Calculated properties

WC predicts that KCaF3 in Pm-3m has an electron band mass of 0.57 m_0. PBE gives tetragonal CaLaScO4 in #107 an electron band mass of 0.80 m_0. GLLB-SC predicts that orthorhombic Ba2TiSnO6 in #38 (uniaxially strained by +1.6% along [100]) has an electron band mass of 0.41 m_0. r2SCAN+D4 gives tetragonal KMgSb in #129 (-4.5% biaxial strain parallel to (110), zero out-of-plane strain) an electron band mass of 0.29 m_0. PBE+D3 predicts that monoclinic In2Ge2O7 (uniaxially strained by -1.2% along [001]) has an electron band mass of 0.24 m_0. GLLB-SC gives monoclinic NaMgBO3 in #15 (+1% axial strain along [100] at fixed cross-section) an electron band mass of 0.52 m_0. mBJ gives tetragonal Rb2InGaSe4 in #121 an electron band mass of 0.46 m_0. PBEsol predicts that Ti3GeO8 in Pm (+1% uniaxial strain along [010]) (remark: doubtful) has an electron band mass of 1.39 m_0. r²SCAN gives tetragonal Cs2SiCl2F4 in #139 (+1% biaxial strain parallel to (110), zero out-of-plane strain) an electron band mass of 0.51 m_0. revTPSS predicts that γ-P3N5 in #44 ((001) in-plane biaxial strain of -1.2%) has an electron band mass of 0.86 m_0. PBE gives 24R-ZnS in R3m (+1.5% biaxial strain in the (11-20) plane) an electron band mass of 0.16 m_0. Measurements on unstrained ZnS (phase not stated) find an electron mass of 0.28 m_e (at Γ). PBE+D3(BJ) predicts that monoclinic ZrCl4 in #13 (under an applied pressure of 4 GPa) has an electron band mass of 1.46 m_0. PBEsol gives tetragonal Mg2ScNbO6 in #123 an electron band mass of 0.30 m_0. PBE predicts that YScAlN3 in P3m1 has an electron band mass of 0.29 m_0. GFN1-xTB (tight binding) predicts that 2H-WSe2 in P63/mmc (+2% uniaxial strain along [1-100], other dimensions held) (remark: doubtful) has an electron band mass of 0.65 m_0. PBEsol predicts that orthorhombic BaCaSn2O6 in #38 has an electron band mass of 0.19 m_0.